Computed values

| crystal | method | shortest distance to an Ag atom at the transition state of the lowest-barrier hop [angstrom] | transition-state height above the clean surface's topmost atom, for the lowest-barrier hop [angstrom] | Bader charge at the saddle point for the most favorable hop [e] | adatom local spin magnetic moment, magnitude, by Hirshfeld analysis at the saddle of the minimum-barrier hop [μB] |
|---|---|---|---|---|---|
| a single Cl adatom on Ag(111) | r2SCAN+rVV10 | 2.56 | 2.07 | -0.57 | 0.00 |